First-principles data

r²SCAN+rVV10 run on Bi6IrRu in C2/m finished: orbital-resolved DOS at EF for Ru 4d (eV⁻¹ per Ru atom) = 1.36, orbital-resolved DOS at EF for Ir 5d (eV⁻¹ per Ir atom) = 0.45, orbital-resolved DOS at EF for Bi 6s (eV⁻¹ per Bi atom) = 0.024, orbital-resolved DOS at EF for Bi 6p (eV⁻¹ per Bi atom) = 0.82
r²SCAN run on CuZn4 in I4/m finished: orbital-resolved DOS at EF for Cu 3d (eV⁻¹ per Cu atom) = 0.084, orbital-resolved DOS at EF for Zn 3d (eV⁻¹ per Zn atom) = 0.008
r²SCAN run on NiCo2Ge in I4/mmm finished: orbital-resolved DOS at EF for Co 3d (eV⁻¹ per Co atom) = 1.02, orbital-resolved DOS at EF for Ni 3d (eV⁻¹ per Ni atom) = 0.40, orbital-resolved DOS at EF for Ge 4s (eV⁻¹ per Ge atom) = 0.046, orbital-resolved DOS at EF for Ge 4p (eV⁻¹ per Ge atom) = 0.29
r²SCAN+rVV10 run on MgAgTe2 in Amm2 finished: orbital-resolved DOS at EF for Ag 4d (eV⁻¹ per Ag atom) = 0.16, orbital-resolved DOS at EF for Te 5s (eV⁻¹ per Te atom) = 0.007, orbital-resolved DOS at EF for Te 5p (eV⁻¹ per Te atom) = 0.65
r²SCAN run on TaSnS2 in P63/mmc finished: orbital-resolved DOS at EF for Sn 5s (eV⁻¹ per Sn atom) = 0.11, orbital-resolved DOS at EF for Sn 5p (eV⁻¹ per Sn atom) = 0.26, orbital-resolved DOS at EF for Ta 5d (eV⁻¹ per Ta atom) = 0.45, orbital-resolved DOS at EF for S 3p (eV⁻¹ per S atom) = 0.072
r²SCAN run on Pd3NiTiZrHfAs4 in Pm finished: orbital-resolved DOS at EF for As 4p (eV⁻¹ per As atom) = 0.063
r²SCAN+U run on bismuth manganite (BiMnO3) in Cc finished: orbital-resolved DOS at EF for Bi 6s (eV⁻¹ per Bi atom) = 0.002, orbital-resolved DOS at EF for Bi 6p (eV⁻¹ per Bi atom) = 0.006, orbital-resolved DOS at EF for Mn 3d (eV⁻¹ per Mn atom) = 0.17, orbital-resolved DOS at EF for O 2p (eV⁻¹ per O atom) = 0.054
r²SCAN run on Mg2HfZr3N6 in C2/m finished: orbital-resolved DOS at EF for Hf 5d (eV⁻¹ per Hf atom) = 0.39, orbital-resolved DOS at EF for Zr 4d (eV⁻¹ per Zr atom) = 0.54, orbital-resolved DOS at EF for N 2p (eV⁻¹ per N atom) = 0.096